Compound & Space group & System & Theory & Remark & Isotropic ²⁹Si hyperfine coupling a [MHz] & Axial ²⁹Si hyperfine coupling b (A∥ = a + 2b) [MHz] \\
\hline
diamond cubic Si & Fd$\bar{3}$m & pair made of the oxygen interstitial and substitutional tellurium, charge +1, spin 1/2, about Cs symmetry, nucleus: Si with 4 Si at 2.35 to 2.36 Å, 5.78 Å from the atom with the most spin, mean of 2 alike & PBEsol on HSE06 geometries & probably depends on the cell's size; the isotropic part lacks core polarization & -23.7 & -0.32 \\
3C-SiC & F$\bar{4}$3m & iron substituting for silicon, 3C polytype, charge +2, spin 1, about Td symmetry, nucleus: Si with 4 C at 1.88 to 1.89 Å, 4.37 Å from the atom with the most spin, mean of 6 alike & r²SCAN on HSE06 geometries & may be spin-contaminated; the isotropic part lacks core polarization & -0.64 & -0.23 \\